Simulation summary

* KIrS2 (P-3m1): GGA-PBEsol hole mass (harmonic mean over directions) 0.905 m_e, shear modulus (Hill average) 41.55 GPa, Young's modulus (Hill average) 105.8 GPa, elastic constant C11 165.6 GPa, elastic constant C12 58.87 GPa
* SrMnF6 (R-3m, rhombohedral), (11-20) surface, 7.1 Å thick: HSE ionization potential 10.9 eV
* MoGaO4 (I41md, tetragonal), (110) surface, 4.6 Å thick: r²SCAN electron affinity 5.0 eV
* Mg3Nb6O11 (P-3m1, trigonal), Rh_Mg (4-fold site), 1/6 substitution: r²SCAN net spin moment of the cell 3 μB
* Si2Te2I (P-1), sheet, 4 layers: HSE06+D3 ionization potential 5.3 eV
* vanadium(IV) oxybromide (VOBr2) (Immm, orthorhombic): HSE06+D3(BJ) largest spin moment on one atom 0.902 μB
* MgCd4S3Te2 (I-4m2, tetragonal), (100) surface, 4.3 Å thick: r²SCAN surface energy 0.3 J/m²
* MgSnSb2 (I-42d), (110) surface, 6.9 Å film: HISS electron affinity 4.6 eV
* CsRbNiBi2 (Cmcm): r²SCAN density 6.117 g/cm³, mean distance to the nearest neighbour 3.006 Å, lattice constant a 7.832 Å, lattice constant b 14.49 Å, lattice constant c 6.650 Å, mean distance from Cs to its 2 nearest neighbours 3.919 Å
* BaMnS2O8 (R-3): r2SCAN+rVV10 largest spin moment on one atom 4.478 μB
* Ta4Co5 (I4/mmm, tetragonal), (100) surface, 4.0 Å thick: GGA-PBEsol mean distance to the nearest neighbour 2.443 Å, distance between the film's outermost nuclei 2.768 Å, shortest distance between two atoms 2.243 Å
* Pt2NiCu3 (C2/m), Fe substituting for Pt, 1 in 12: GGA-PBEsol (remark: doubtful) density of states within about 0.4 eV of the Fermi level 0.717 states/eV per atom, spin polarisation near the Fermi level -9.31 %, net spin moment of the cell 3.547 μB
* SrPtGa3 (I4mm, tetragonal), Ag_Pt, 1/5 substitution: GGA-PBEsol substitution energy 1.4 eV
* BaMg2AuAg (I4mm, tetragonal): LDA density of states within about 0.2 eV of the Fermi level 0.499 states/eV per atom
* CsScTl2Cl6 (R3, rhombohedral), Rb_Cs, 1/4 substitution: SG4 calculated widest gap near the Fermi level 3.489 eV, calculated gap between filled and empty levels 3.489 eV
* YPd2Si (P63/mmc), (10-10) surface, 11.0 Å film: r²SCAN surface energy 1.7 J/m²
* V5Cr (Cmmm, orthorhombic), Mn_V (site 2 of 3), 10% Mn doping: GGA-PBEsol density of states within about 0.4 eV of the Fermi level 1.184 states/eV per atom
* YCuSi (P-6m2, hexagonal), neutral v_Si, 36-atom cell, chemical potentials of the pure elements: r2SCAN+SOC (remark: doubtful: it includes the strain energy of another functional's geometry) defect formation energy 2.7 eV
* NbVP (P31m, trigonal), Mo_V, 1/9 substitution: LDA (remark: doubtful: it includes the strain energy of another functional's geometry) substitution energy 0.5 eV
* Ru2O5 (C2/m), (001) surface, 9.7 Å film: LDA density of states within about 0.2 eV of the Fermi level 0.628 states/eV per atom
* Nb2Ni (I4/mcm, tetragonal), Zr_Nb, 1/16 substitution: AM05 density of states within about 0.4 eV of the Fermi level 1.084 states/eV per atom
* MgTi4N5 (Immm, orthorhombic), neutral Ti_Mg, 50-atom supercell: HSE density of states within about 0.4 eV of the Fermi level 0.251 states/eV per atom
* Ga8N3As4Sb (P3m1, trigonal), Si_As (site 2 of 4), 25% Si doping: SCAN density of states within about 0.4 eV of the Fermi level 0.149 states/eV per atom
* zinc-blende mercury(II) selenide, W_Hg, 1/16 substitution: HSE (remark: doubtful: it includes the strain energy of another functional's geometry) substitution energy 2.7 eV
* Na2AgP (Cmcm, orthorhombic), neutral Ag_i, 32-atom cell, chemical potentials of the pure elements: SCAN+rVV10 (remark: doubtful: it includes the strain energy of another functional's geometry) defect formation energy 1.5 eV
* MgPd5Te (P4/mmm, tetragonal), neutral v_Te, 28-atom supercell: HSE12 density of states within about 0.4 eV of the Fermi level 0.278 states/eV per atom
* MgZn7S5Se3 (P3m1), neutral Zn vacancy (site 3 of 7), 48-atom cell, from the pure elements: GGA-PBEsol defect formation energy 3.9 eV
* HfZr2Cu (P4/mmm, tetragonal), (110) surface, 11.1 Å thick: HISS density of states within about 0.2 eV of the Fermi level 0.896 states/eV per atom
* CaFeNiSi2 (I-4m2), (100) surface, 7.7 Å film: GGA-PBEsol density of states within about 0.2 eV of the Fermi level 0.642 states/eV per atom, spin polarisation near the Fermi level -4.86 %, largest spin moment on one atom 1.726 μB
* Pd7InSb2As2 (C2/m, monoclinic): GGA-PBEsol density of states within about 0.4 eV of the Fermi level 0.344 states/eV per atom
* BaIrSnGe (P4/nmm, tetragonal), Rh_Ir, 1/8 substitution: HSE density of states within about 0.4 eV of the Fermi level 0.325 states/eV per atom
* K2NiF4-type Ca2SiO4 (I4/mmm), (001) surface, 5.8 Å film: HSE mean distance to the nearest neighbour 1.977 Å, distance between the film's outermost nuclei 3.593 Å, shortest distance between two atoms 1.783 Å